DFT results

DFT-r2SCAN gives ordered Cd0.75Hg0.25SbAs in R3m, no. 160 ((0001) in-plane biaxial strain of +4.5%, no out-of-plane cell relaxation) (remark: doubtful) an E(ε) − E(0) of 25.18 meV/atom. PET-OMat-S+D3(BJ) (machine-learned potential) predicts that Zr3S2Se4 in R3, no. 146 (uniaxial strain ∥ [0001]: +1%) has an E(ε) − E(0) of 0.340 meV/atom and a stress along the uniaxial loading direction (positive for tension) of 0.469 GPa. rVV10 predicts that SrPb2O2I2 in C2/m, no. 12 ((001) in-plane biaxial strain of +3%, no out-of-plane cell relaxation) has an E(ε) − E(0) of 11.88 meV/atom and an average in-plane stress (tensile positive) of 2.045 GPa. PET-OMat-S (machine-learned potential) predicts that Ga2Al4N5P in P3m1 (+2.25% biaxial strain in the (11-20) plane, other dimensions held) has an E(ε) − E(0) of 13.82 meV/atom and an average in-plane stress (tensile positive) of 7.624 GPa. DFT-PBEsol predicts that Ca2LaTaO6 in R-3 (+1.6% biaxial strain in the (0001) plane) has an E(ε) − E(0) of 6.686 meV/atom and an average in-plane stress (tensile positive) of 4.608 GPa. SG4 predicts that B20 CoSi in P213, no. 198 (uniaxial strain ∥ [110]: +2.4%) has an E(ε) − E(0) of 5.869 meV/atom and a stress along the uniaxial loading direction (positive for tension) of 7.398 GPa. DFT-PBEsol gives Sr4HfPbO8 in P2/m, no. 10 ([001], [010] shear strain component = +6.75%) an E(ε) − E(0) of 13.13 meV/atom and a τ of 4.150 GPa. SG4 predicts that Ga3AlPN3 in Pm, no. 6 (uniaxial strain ∥ [100]: +1.6%) has an E(ε) − E(0) of 2.786 meV/atom and a stress along the uniaxial loading direction (positive for tension) of 4.368 GPa. PET-MAD-S 1.6+D3(BJ) (machine-learned potential) predicts that SO2 in P212121, no. 19 ([001], [010] shear strain component = +4.5%) has an E(ε) − E(0) of 1.104 meV/atom and a τ of 0.441 GPa. SG4 predicts that LaTaO4 in Cmc21, no. 36 ((100) in-plane biaxial strain of +3%, no out-of-plane cell relaxation) has an E(ε) − E(0) of 16.66 meV/atom and an average in-plane stress (tensile positive) of 6.431 GPa. MACE-MPA-0 (machine-learned potential) gives HfCo2Ga in Fm-3m (-3% uniaxial strain along [111]) an E(ε) − E(0) of 12.41 meV/atom and a stress along the uniaxial loading direction (positive for tension) of -10.22 GPa. r2SCAN+D4 gives beta-GaS in P63/mmc, no. 194 (uniaxial strain ∥ [0001]: +0.75%) an E(ε) − E(0) of 0.324 meV/atom and a stress along the uniaxial loading direction (positive for tension) of 0.340 GPa. DFT-PBEsol gives pyroxene-type BiGaO3 (uniaxial strain ∥ [001]: +1.2%) an E(ε) − E(0) of 0.390 meV/atom and a stress along the uniaxial loading direction (positive for tension) of 0.752 GPa. r2SCAN+rVV10 gives CuAlSe2 in P42/m (+2.25% biaxial strain in the (001) plane) an E(ε) − E(0) of 2.778 meV/atom and an average in-plane stress (tensile positive) of 0.726 GPa. rigid-ion Morse (force field) gives anticotunnite Li2O (uniaxial strain ∥ [100]: +1.6%) an E(ε) − E(0) of 0.985 meV/atom and a stress along the uniaxial loading direction (positive for tension) of 2.522 GPa. SevenNet-0 (machine-learned potential) predicts that Sc9Hf2Zr in Immm, no. 71 (uniaxial strain ∥ [010]: -0.75%) has an E(ε) − E(0) of 0.196 meV/atom and a stress along the uniaxial loading direction (positive for tension) of -0.361 GPa. GFN1-xTB (tight binding) gives 4H-Ag in P63/mmc, no. 194 (biaxially strained by +1% in the (0001) plane) an E(ε) − E(0) of 1.349 meV/atom and an average in-plane stress (tensile positive) of 1.181 GPa. r2SCAN+D3(BJ) gives ordered GeS0.5Se1.5 in Cm, no. 8 (biaxially strained by -3.6% in the (001) plane) an E(ε) − E(0) of 16.17 meV/atom and an average in-plane stress (tensile positive) of -2.679 GPa. PET-MAD-S 1.6 (machine-learned potential) gives NaYSeTe in I212121, no. 24 (biaxially strained by -0.8% in the (001) plane) an E(ε) − E(0) of 0.803 meV/atom and an average in-plane stress (tensile positive) of -0.471 GPa. DFT-r2SCAN gives AcScTeO6 in P312 (+2% uniaxial strain along [0001]) an E(ε) − E(0) of 2.103 meV/atom and a stress along the uniaxial loading direction (positive for tension) of 2.316 GPa. DFT-r2SCAN gives KTl2TaO4 in Cm, no. 8 (biaxially strained by -0.5% in the (001) plane) an E(ε) − E(0) of 0.183 meV/atom and an average in-plane stress (tensile positive) of -0.278 GPa. DFT-r2SCAN gives MgCdZnS3 in P3m1, no. 156 (biaxially strained by -3.6% in the (0001) plane) an E(ε) − E(0) of 22.12 meV/atom and an average in-plane stress (tensile positive) of -4.451 GPa. r2SCAN+SOC predicts that ordered Mo0.75W0.25O3 in P1, no. 1 (biaxially strained by -3% in the (001) plane) has an E(ε) − E(0) of 7.729 meV/atom and an average in-plane stress (tensile positive) of -3.518 GPa. DFT (LDA) gives Li4SrSb2 in R-3m, no. 166 ([1-100], [0001] shear strain component = +4.5%) an E(ε) − E(0) of 2.883 meV/atom and a τ of 0.936 GPa.